HSE06 hybrid DFT run on Pd2Si (Fm-3m) (remark: without LO-TO splitting) finished: highest Γ-point phonon frequency = 317 cm-1
TASK run on cubic NbIrSn (F4̄3m), +1.6% (001) biaxial strain, out-of-plane dimension fixed finished: theoretical band-gap energy = 0.99 eV